RPBE predicts that the (11-20) surface of wurtzite AlAs (P63mc) (10.0 Å film) (remark: doubtful: it includes the strain energy of another functional's geometry) has a surface energy per unit area of 0.57 J/m².
SevenNet-0 (machine-learned potential) predicts that the (100) surface of gadolinium palladium phosphide (GdPd2P2) (I4/mmm) (8.2-Å-thick slab) has a surface energy per unit area of 0.78 J/m².